Calculated properties

When the reaction Ru(acac)3(g) + 5 O3(g) → Ru(s) + 6 CO2(g) + 9 CO(g) + 21/2 H2(g) (acac: acetylacetonate) is calculated with ωB97M-V with measured sublimation enthalpies (remark: this method missed its lab check), the reaction enthalpy at 298 K is -32.14 eV.

When an I atom (in I3Sn; bonded to Sn) of the adsorbed product of the step O-H* + SnI4 → O-SnI3* + HI on hydroxylated (0001) slab of wurtzite ZnO (bridging OH: 5.6 nm⁻²) (adsorption density 0.92 nm⁻²) is calculated with r2SCAN+rVV10 (remark: the slab has an unscreened polarization field; the product may have lower forms), the bond length I-Sn is 2.69 Å and the height above the adsorbate-free surface's top heavy atom is 4.3 Å.

When a Zn atom (bonded to 4 O; 3.33 Å from the defect) at an O vacancy holding two H (charge 0; as two H on metals; the missing O was bonded to 3 In; nearest metals In at 1.9 Å, In at 2.3 Å, In at 2.4 Å, Zn at 3.2 Å and Zn at 3.3 Å) in amorphous In-Zn oxide (In:Zn = 1:1) is calculated with HSE06 on r2SCAN geometries (remark: such values missed their lab check; a learned potential made the glass; includes a lasting rearrangement of the glass), the quadrupole coupling C_Q of ⁶⁷Zn is 31.9 MHz.

When the reaction CH2CHCH2* + O* → CH2CCH2* + OH* on Pt(111) is calculated with optB88-vdW//rev-vdW-DF2 (remark: not checked against measurements), the reaction energy (each species adsorbed separately) is 0.28 eV.

We ran HSE06-D3//r2SCAN+rVV10 on Hf(NMe2)4 adsorbed on Ge(111), with one Cl on each top Ge atom (coverage 0.80 × 10¹⁴ cm⁻², molecular state) (remark: not checked against measurements; the gap nearly closes, so it's sensitive to the cell and method) and found that its adsorption energy (negative if bound) is -0.62 eV.

We ran DD-RSH-CAM on the Au interstitial (Auᵢ) in rhombohedral BaTiO₃ (remark: a lower state may be missing; spin-orbit coupling matters here, and is left out; less sure for a partly filled d or f shell; the carriers may be the host's own; a charge may not be stable; this method missed its lab check) and found that its transition level above valence band (+4/+3) is 1.19 eV and its transition level below conduction band (+4/+3) is 4.01 eV.

When the reaction of In(CH₃)₃ with HBr to form In(CH₃)₂Br and CH₄ in the gas phase is calculated with PW6B95-D3(BJ)//ωB97X-D3(BJ) (remark: the same calculation in ωB97M-V missed its lab check on activation energies), the activation enthalpy at 298 K (from separated reactants, singlet path) is 2.6 kJ/mol.

We ran RPBE on rescaled rev-vdW-DF2 geometries on subsurface F interstitial in Si-terminated h-MoSi₂(101̄1) (1.4 F atoms/nm², lowest-energy site 2.15–4.3 Å below the surface) (remark: the same calculation in rev-vdW-DF2 missed its lab check on pure metals; metastable, as a structure with a displaced host atom lies lower) and found that its absorption energy (F taken from gaseous HF minus ½ H2, negative if exothermic) is 3.93 eV and its energy relative to F on the surface is 4.94 eV.

When the band of the torsion of OH bonded to Si (one mode per cell) at the reacting site after the step O-SiMe3* + HfCl4 → O-HfCl3* + SiMe3Cl (earlier: SiMe3(NMe2) binds at O-H and loses NMe2 as HNMe2) on hydroxylated α-cristobalite SiO₂(101) (single silanols, 4.9 OH/nm²) (in-plane cell area of 1.6 nm²) is calculated with GGA-PBEsol (remark: not checked against measurements; the product may have lower forms), the infrared intensity (per cell, field normal to the surface) is 4.5 km/mol.

When the elementary step SiH₂I₂(ads) → SiHI₂(ads) + H(ads) on CsCl-structured RuSi(110) terminated by both Ru and Si, at a trimethylenemethane precoverage of 2.1 nm⁻² (0.97 nm² cell, tmm: trimethylenemethane) is calculated with harmonic transition-state theory on RPBE//rev-vdW-DF2 (remark: the surface itself rearranges; the layer rearranges into a higher form than its reference, and a lower one may exist; it may split as it lands; the barrier may be too low, as DFT didn't follow the whole path; the reactant is unbound in this method, so this means little), the log10 of the forward rate constant in s⁻¹ (200 °C) is 12.2, the log10 of the forward rate constant in s⁻¹ (300 °C) is 12.4 and the log10 of the forward rate constant in s⁻¹ (400 °C) is 12.5.

We ran HSE on La on Hf's site next to Ti on Hf's site in HfSiO4 in I41/amd (charge +1, spin 1, about C1 symmetry, nucleus: O with 1 Si at 1.64 Å and 1 Hf at 2.07 Å, with the most spin) and found that its isotropic ¹⁷O hyperfine coupling a is -29.7 MHz, its axial ¹⁷O hyperfine coupling b (A∥ = a + 2b) is -49.2 MHz, its quadrupole coupling eQVzz/h of ¹⁷O is -9.71 MHz, its field-gradient asymmetry η is 0.75, its net spin on the atom (in its Voronoi cell) is 0.601 electrons and its net s spin on the atom (in its PAW sphere) is 0.012 electrons.

We ran RPBE on Ti diffusion along the Σ11 (113)[11̄0] symmetric tilt grain boundary in fcc Cu (remark: the same calculation in r2SCAN missed its lab check) and found that its activation energy including any defect formation (along [1-10]) is 1.19 eV, its activation energy including any defect formation (along [33-2]) is 1.55 eV, its activation energy in the easiest direction minus the bulk's is -0.43 eV and its activation energy in the easiest direction minus the bulk's, plus the segregation energy is -0.56 eV.

When Au on Si's site next to interstitial Mn in diamond cubic Si in Fd-3m (charge 0, spin 2, about Cs symmetry, nucleus: Au with 4 Si at 2.33 to 2.47 Å and 1 Mn at 2.54 Å, part of the defect, 2.54 Å from the atom with the most spin) is calculated with HSE (remark: transition-metal guests' couplings missed their lab check; sensitive to the k-mesh; rough, as it's sensitive to the k-mesh; the orbital term is left out, and may be large), the principal ¹⁹⁷Au hyperfine value (smallest in size) is 0.12 MHz, the principal ¹⁹⁷Au hyperfine value (middle in size) is 8.47 MHz, the principal ¹⁹⁷Au hyperfine value (largest in size) is 12.0 MHz and the core-polarization part of the isotropic ¹⁹⁷Au hyperfine coupling is 1.03 MHz.

When Cu(CF2C(O)CHC(CF3)O)(hfac) adsorbed on Al/Cu-terminated η2-CuAl(001) (axes b < c < a) (hfac: hexafluoroacetylacetonate) is calculated with optB88-vdW//rev-vdW-DF2 (remark: the same calculation in rev-vdW-DF2 missed its lab check; some starts fell apart, so it may be short-lived), the formation energy (against Cu(s), H2O(g), CH4(g), HF(g) and H2(g)) is 13.86 eV.

When the saddle point for the gas-phase Hf(CH₃O)₄ + N₂H₄ → Hf(NH₂NH)(CH₃O)₃ + CH₃OH protonolysis reaction (reaction path with 2S+1 = 1) is calculated with ωB97X-D3(BJ), the Hf-O distance (breaking bond) is 2.27 Å, the Hf-O Mayer bond order (breaking bond) is 0.42, the H-N distance (breaking bond) is 1.31 Å, the H-N Mayer bond order (breaking bond) is 0.43, the Hf-N distance (forming bond) is 2.27 Å and the Hf-N Mayer bond order (forming bond) is 0.80.

When a Si atom (bonded to 3 N at 1.70 to 1.74 Å and 1 Br at 2.20 Å; bonded to the added Br; 2.0 Å into the amorphous Si3N4 from the interface) at a Si dangling bond (backed by three N) with added Br (charge 0; 2.6 Å into the amorphous Si3N4 from the interface) in a stack of SiO2 on Si3N4 is calculated with PBEsol ΔSCF on HSE06 geometries (remark: atoms' shifts narrowly missed their lab check; one small model of the interface; the frozen core made Si's shifts 12% too large in test molecules), the core-level Si 2p binding-energy shift (relative to the same atom without the defect) is 0.57 eV, the initial-state part of the Si 2p shift (relative to the same atom without the defect) is 0.79 eV and the final-state (screening) part of the Si 2p shift (relative to the same atom without the defect) is -0.22 eV.

We ran BEEF-vdW on rev-vdW-DF2 geometries on an ordered monolayer of the sulfonic acid C12H26O3S (R-SO3H → RSO3* + ½ H2, R = dodecyl) on bare Ta(110) (5.21 molecules per nm², 2 per cell) (remark: not checked against measurements) and found that its reaction energy per molecule (from the uncoated surface and the gas, negative if favourable) is -2.71 eV and its work function of the uncoated surface is 5.01 eV.

When mode I cleavage on (101̄0) in hexagonal MoP in P6̄m2, No. 187 (WC-type, cleaved between atomic layers 1.87 Å apart to give P- and Mo-terminated surfaces) is calculated with r²SCAN (remark: not checked against measurements; r2SCAN probably overstates the clean faces' magnetism), the relaxed work of separation (both faces together, in the 1×1 cell) is 4.20 J/m², the rigid work of separation (both faces together, unrelaxed) is 5.15 J/m², the peak traction (in rigid separation) is 39.2 GPa, the opening at the peak traction is 0.54 Å and the rigid work of separation per broken bond is 1.65 eV.

When Cr on the Hf site (Cr(Hf)) in HfZrO₄ in Pc, No. 7 (overall spin moment 2 μB when the defect charge is 0, 3 μB when it is -1) is calculated with HISS (remark: the host also self-traps holes; such values missed their lab check), the vertical emission energy if radiative (hole capture at charge -1) is 0.54 eV and the vertical photoionization energy (hole release from charge 0) is 3.29 eV.

When gaseous GaMe2(nBu) (name: butyldimethylgallium) is calculated with binary-encounter-Bethe (BEB) theory on G0W0 levels//ωB97X-D3(BJ) (remark: not checked against measurements), the electron energy at the peak of the ionization cross section is 72 eV.

When Ga–As bond cleavage in Ga(OH)₂(H₂O)-AsH₂ (a cluster model of GaAs) by HF in aqueous solution (4 added explicit waters, c(etchant) = 1 mol/L, via initial addition of the new group to the metal) is calculated with ωB97M-V/SMD//B3LYP-D4 (remark: this method missed its lab check; the metal has fewer neighbors than in many solids, so may react far more easily than its film; the metal may hold too few waters; ωB97M-V's barriers on metals are below measured ones), the Gibbs energy barrier at 25 °C (largest rise from the reactants or any minimum reached first) is 81.5 kJ/mol and the log10 of the Eyring rate per bond in s⁻¹ (25 °C, 1 mol/L of etchant) is -1.5.

When the H interstitial complexed with the H interstitial (Hᵢ–Hᵢ) in GaSb (charge 0, C1 but nearly Cs symmetry, local vibrational mode: the 3rd highest of 4, mainly a rattling of the whole H2 molecule) is calculated with RPBE at r2SCAN's lattice, the harmonic wavenumber (64-site cell, one k-point) is 602 cm-1.

We ran G0W0@ωB97X-D3(BJ)//ωB97X-D3(BJ) on gaseous In(CH2Ph)Cl2 (name: (benzyl)dichloroindium) (remark: not checked against measurements) and found that its binding energy of occupied level 14 (counted from the highest, with levels of like energy grouped) is 15.9 eV, its binding energy of occupied level 15 (counted from the highest, with levels of like energy grouped) is 17.4 eV, its binding energy of occupied level 16 (counted from the highest, with levels of like energy grouped) is 19.4 eV, its binding energy of occupied level 17 (counted from the highest, with levels of like energy grouped) is 20.0 eV, its binding energy of occupied level 18 (counted from the highest, with levels of like energy grouped) is 22.0 eV and its binding energy of occupied level 19 (counted from the highest, with levels of like energy grouped) is 23.6 eV.

When N on the O site complexed with N on the O site (N(O)–N(O)) in polar orthorhombic HfO₂ in Pca2₁, No. 29 (charge -1, spin 1/2, on the O site with 3 Hf at a mean 2.10 Å and the O site with 4 Hf at a mean 2.18 Å, about C1 symmetry, nucleus: O with 4 Hf at 2.12 to 2.26 Å, 2.8 Å from the atom with the most spin) is calculated with DD-PBE0 on HSE06 geometries (remark: this charge is never the stable one; the electron may be partly the host's own), the isotropic ¹⁷O hyperfine coupling a is -8.47 MHz, the axial ¹⁷O hyperfine coupling b (A∥ = a + 2b) is -4.18 MHz, the quadrupole coupling eQVzz/h of ¹⁷O is -1.18 MHz and the net spin on the atom (in its Voronoi cell) is 0.025 electrons.

When the reaction Hf(CH2)(CH3)Cp2* → Hf(CH3)Cp2* + CH2* on Hf/N-terminated HfN(100) is calculated with rev-vdW-DF2, the Hf-C distance in the transition state (breaking bond) is 3.37 Å, the magnitude of the transition state's imaginary frequency (rigid slab) is 34 cm-1, the net Bader charge on the adsorbate in the transition state is -1.20 e and the zero-point correction to the forward barrier is -0.03 eV.

When the first transition state in the aqueous cleavage of the Si-O bond of Si(OH)3-OPO(OH)2 (a cluster model of phosphosilicate glass) by two HF (3 further explicit waters, etchant at 1 mol/L, its parts already together, associative path; at this point: Si-F forms and H transfer) is calculated with ωB97M-V/SMD//B3LYP-D4, the Si-O Wiberg bond order (bond to the leaving group) is 0.62, the intrinsic atomic orbital charge on the central Si is 1.93 e, the intrinsic atomic orbital charge on the leaving O is -0.97 e and the Si-F Wiberg bond order (forming bond) is 0.23.

When an O atom (neighbours Ga at 1.85 Å (which has 4 O), Ga at 1.94 Å (4 O), Ga at 2.05 Å (5 O); H at 2.25 Å; 2.25 Å from the defect) at interstitial H (charge -1; as H on metal; nearest metals Zn at 1.6 Å, Ga at 1.8 Å, Ga at 2.7 Å, Ga at 2.8 Å and Ga at 2.8 Å) in amorphous oxide of Ga and Zn in the atomic ratio 5:1 is calculated with HSE06 on r2SCAN geometries (remark: such values missed their lab check; a learned potential made the glass; usually not the lowest form at this charge), the quadrupole coupling C_Q of ¹⁷O is 6.31 MHz and the field-gradient asymmetry η is 0.18.

We ran transition-state theory with Eckart tunneling on PW6B95-D3(BJ)//ωB97X-D3(BJ) on the gas-phase protolysis MgCp2 + HCl → MgCpCl + CpH (remark: the same calculation in ωB97M-V missed its lab check on rates; a lower saddle may exist) and found that its log10 of the rate constant in cm³ molecule⁻¹ s⁻¹ (100 °C, high-pressure limit) is -15.5, its log10 of the rate constant in cm³ molecule⁻¹ s⁻¹ (200 °C, high-pressure limit) is -14.8, its log10 of the rate constant in cm³ molecule⁻¹ s⁻¹ (300 °C, high-pressure limit) is -14.3 and its log10 of the rate constant in cm³ molecule⁻¹ s⁻¹ (400 °C, high-pressure limit) is -13.9.

We ran PBEsol ΔSCF on r2SCAN+rVV10 geometries on a surface Ga atom (bonded to 3 O, and to Br of the adsorbate; 0.1 Å below the adsorbate-free surface's top heavy atom; Ga-O 1.76 to 1.87 Å, Ga-adsorbate Br 2.57 Å) beside reacted HBr (split into Br (on Ga) and H (on O)) on pristine β-Ga₂O₃(010) (adsorption density 0.73 nm⁻²) (remark: its lab check passed, but had no case like this; the surface is metastable, as it has a lower form; its calibration, in a metal, may not carry over; other products may be lower) and found that its core-level Ga 2p3/2 binding energy (from the vacuum level of the adsorbate-free surface, calibrated to one measured line) is 1123.07 eV.

When a Zn atom (bonded to 4 O; 3.90 Å from the defect) at interstitial H (charge -1; as a hydroxyl; nearest metals In at 2.5 Å, Zn at 2.6 Å, In at 2.7 Å, In at 2.7 Å and Zn at 2.8 Å) in amorphous In-Ga-Zn-O (In:Ga:Zn = 1:2:1) is calculated with HSE06 on r2SCAN geometries (remark: such values missed their lab check; a learned potential made the glass; it may ionize in a larger cell; metals trap two of the electrons, and in HSE06 such forms are almost never as stable as charge +1; includes a lasting rearrangement of the glass), the quadrupole coupling C_Q of ⁶⁷Zn is 21.2 MHz.

We ran rev-vdW-DF2//r2SCAN+rVV10 on the ligand transfer F* + AlCl(CH3)2 → CH3* + AlFCl(CH3), which hands CH3 to a top Ca atom (originally bonded to 7 F) on CaF₂ surface with (111) orientation (surface area of 1.52 nm² per cell) (remark: r2SCAN+rVV10 missed its lab check on barriers; a lower path may exist; no saddle was found; the barrier may be largely the molecule's release from another site) and found that its activation barrier (from the adsorbed state) is 2.71 eV.

When an O atom (bonded to 1 Ga at 1.81 Å, 1 Zn at 1.91 Å and 1 In at 2.21 Å; 5.6 Å from the defect's centre; 1.7 Å into the amorphous InGaZnO4 from the interface) at an O vacancy with added 2 H (charge +4; 1.9 Å into the amorphous InGaZnO4 from the interface) in a stack of Al₂O₃ on InGaZnO₄ (both amorphous) is calculated with HSE06 ΔSCF (remark: atoms' shifts narrowly missed their lab check; one small model of the interface; includes a wider rearrangement of the stack; atoms move off their sites; the passivant doesn't stay bonded at the defect), the core-level O 1s binding-energy shift (relative to the mean line inside the amorphous InGaZnO4 without the defect) is 0.40 eV.